Calculated properties

compound, space group, system, theory, remark, theoretical biaxial strength at the first true-stress peak [GPa], biaxial engineering strain at peak stress [%], ideal-strength-to-biaxial-modulus ratio
cubic ruthenium monosilicide (RuSi), #221, "stretched equally in all directions within (100), thickness unconstrained", r²SCAN, not checked against measurements; in r2SCAN an instability sets in before the peak, 43.1, 14, 0.071